Zr5Rh3 (P63/mcm) | DFT-r2SCAN | ρ (I ∥ a) at 300 K: 290 micro-ohm cm | ρ_c(300 K): 98 micro-ohm cm
cubic Na6(SO4)2ClF (Fm-3m, cubic) | DFT-r2SCAN | mean on-site interatomic force constant (IFC) for Na: 56 N/m | mean on-site interatomic force constant (IFC) for S: 1248 N/m | mean on-site interatomic force constant (IFC) for Cl: 42 N/m | mean on-site interatomic force constant (IFC) for O: 356 N/m | mean on-site interatomic force constant (IFC) for F: 105 N/m
La2Ti2O7 (Cmc21), electrons | r²SCAN+SOC | thermoelectric power at 300 K and a carrier density of 1e+18 cm⁻³: -588 μV K⁻¹ | thermoelectric power at 300 K and a carrier density of 1e+19 cm⁻³: -391 μV K⁻¹ | thermoelectric power at 300 K and a carrier density of 1e+20 cm⁻³: -203 μV K⁻¹ | thermoelectric power at 300 K and a carrier density of 1e+21 cm⁻³: -85 μV K⁻¹
La3Ni (Pnma) | DFT-r2SCAN | per-axis rms displacement of La atoms from equilibrium at 0 K: 0.046 angstrom | per-axis rms displacement of Ni atoms from equilibrium at 0 K: 0.061 angstrom
SrCoRuO6 (P312) | r²SCAN+U | Sr phonon band center: 116 1/cm | Co phonon band center: 335 1/cm | Ru phonon band center: 268 1/cm | O phonon band center: 450 1/cm
cubic CaGeF6 (Fm-3m, cubic) | DFT-HSE06 | high-frequency dielectric constant ε_∞: 1.80 | refractive index (RI): 1.34 | n_max − n_min: 0.000 | normal-incidence reflectivity from ε_∞: 0.021 | electronic polarisability: 6.62 Å³ per formula unit
cubic ZnCr2Te4 (Fd-3m, cubic), at T = 600 K | r²SCAN+rVV10 | frequency at which the normalised accumulated lattice thermal conductivity for 100 nm crystallites reaches 50%: 48 1/cm | frequency at which the normalised accumulated lattice thermal conductivity for 100 nm crystallites reaches 90%: 89 1/cm
Ba2OSe (P4/nmm) | r²SCAN+rVV10 and r²SCAN | strongest IR peak position: 252 1/cm | IR intensity of the most intense mode: 1045 km/mol | total IR intensity: 2109 km/mol | frequency of the highest polar LO mode: 457 1/cm